Task: estimate the r2SCAN result for BaPdTlPb (Cmc21).
Answer: average net Bader charge per Ba atom 1.26 e, average net Bader charge per Pd atom -0.70 e, average net Bader charge per Tl atom -0.27 e and average net Bader charge per Pb atom -0.28 e